DFT results

r2SCAN meta-GGA predicts that an O atom (bonded to 1 In and 2 Zn; 2.81 Å from the defect) at an O vacancy (charge +2; the missing O was bonded to 3 In; nearest metals In at 2.4 Å, In at 2.6 Å, In at 2.9 Å, Zn at 3.1 Å and In at 4.0 Å) in low-density amorphous InGaZnO4 (4.75 g/cm³) (remark: not checked against measurements; a learned potential made the glass; without the cell's charged background, about 0.2 eV higher per unit of positive charge; with the core hole its sign may differ) has an initial-state oxygen 1s core-electron binding energy minus its mean value in the film without defects of 0.42 eV and an O 1s BE shift (initial state only, same atom, defective minus pristine) of 0.66 eV.